First-principles data

With PW91, we obtain for the FeB-type PtY (010) surface (t_film = 6.7 Å) a work function of 3.24 eV. With DFT-r2SCAN, we obtain for the Al2GaYN4 (010) surface (C2/m, #12) (t_film = 7.7 Å) an electron affinity of 4.12 eV. Calculations on an I atom occupying a Se lattice site (site 2 of 2) in epsilon-indium(II) selenide (sublattice concentration 1/16) with DFT (LDA) (remark: doubtful: it includes the strain energy of another functional's geometry) yield a substitution energy of 0.62 eV. With DFT-PBE, we obtain for a neutral vacancy on the Ga sublattice (site 2 of 6) in Ga6PAs3Sb2 (P3m1, #156) (36 atoms/cell) a mean outward shift of the defect site's first shell of neighbours of -0.406 Å and a largest shift of a host atom of 0.456 Å. With DFT-r2SCAN, we obtain for a Mn atom occupying a Mg lattice site (next to 2 Se and 2 Te) in Mg3SeTe2 (I-4m2, #119) (6.67% Mn doping) a lattice constant a of 4.450 Å, a lattice constant c of 18.74 Å, a mean distance from the doped site to its 4 nearest neighbours of 2.662 Å and a change in volume per atom of -0.318 %. With DFT-PBEsol, we obtain for VFe2N3 (P3m1, #156) a lattice constant a of 2.993 Å, a lattice constant c of 7.397 Å, a density of 5.921 g/cm³, a mean distance to the nearest neighbour of 1.825 Å and a shortest distance between two atoms of 1.792 Å. Calculations on InAlO3 (C2/m) with DFT-PBEsol (remark: doubtful) yield a hole mass (harmonic mean over directions) of 5.629 m_e. With DFT (LDA), we obtain for a neutral vacancy on the Si sublattice (site 1 of 2) in dipalladium silicide (P31m, #157) (Pd-rich limit, 27-atom supercell) (remark: doubtful: it includes the strain energy of another functional's geometry) a formation energy of 1.10 eV. Calculations on the Al2B2As3Sb (010) surface (Cm, #8) (t_film = 5.6 Å) with SevenNet-l3i5 (machine-learned potential) yield a surface energy of 0.49 J/m². With DFT-PBE, we obtain for P substituting for O (site 1 of 2) in GeSiO4 (C2221) (1 in 16) a lattice constant a of 7.370 Å, a lattice constant b of 7.366 Å, a lattice constant c of 7.189 Å, a mean distance from the doped site to its 2 nearest neighbours of 2.259 Å and a change in volume per atom of 6.170 %. With rVV10, we obtain for a neutral vacancy on the Se sublattice (next to 3 Sb) in a sheet of GeSb2Se2Te2 (28-atom supercell, referenced to the pure elements) a formation energy of 1.62 eV. With DFT-PBE, we obtain for the tetragonal lithium indate (100) surface (t_film = 4.3 Å) an electron affinity of 3.66 eV. With PBE+D3(BJ), we obtain for a sheet of Ga2TeSe (Cm) (4 layers) (remark: doubtful) an ionization energy of 4.89 eV. Calculations on a neutral vacancy on the Fe sublattice (3-fold site) in Fe2RuScO6 (R3, #146) (40 atoms/cell) with DFT-r2SCAN yield a density of states within about 0.4 eV of the Fermi level of 0.259 states/eV per atom, a spin polarisation near the Fermi level of -73.75 %, a net spin moment of the cell of 2 μB and a largest spin moment on one atom of 3.754 μB. Calculations on Th3Si2 (P4/mbm, #127) with r²SCAN+SOC yield a density of states within about 0.2 eV of the Fermi level of 0.772 states/eV per atom. With DFT-PBEsol, we obtain for AlGaF6 (P4/mmm) (remark: doubtful) a hole mass (harmonic mean over directions) of 3.103 m_e.